Computed values

Crystal, Space group, Case, Theory, Remark, Result
V_O containing one H in amorphous In_1Ga_4Zn_1O_x, -, "0 charge state, H–Ga bond length 1.57 Å, shortest H···O distance 2.39 Å", r²SCAN, a learned potential made the glass, QTAIM charge of H -0.46 e
interstitial H in amorphous In-Ga-Zn oxide (In:Ga:Zn = 4:2:3), -, "charge 0, with H bonded to Zn at 1.72 Å, In at 2.38 Å, and 2.33 Å from the nearest O", r²SCAN, a learned potential made the glass, QTAIM charge of H -0.17 e
dititanium nitride (Ti2N), P4_2/mnm, "bound H–vacancy pair, with the vacancy on the N site,, H coordinated by 6 Ti", r²SCAN, -, QTAIM atomic charge q(H) -0.82 e; volume of the H atom's Bader basin 6.2 Å3
V_O containing one H in amorphous In_1Ga_3Zn_2O_x, -, "Ga–H–In bridge in charge state 0, Ga–H 1.67 Å, H–In 2.12 Å, min. H···O separation 2.55 Å", r²SCAN, a learned potential made the glass, QTAIM charge of H -0.49 e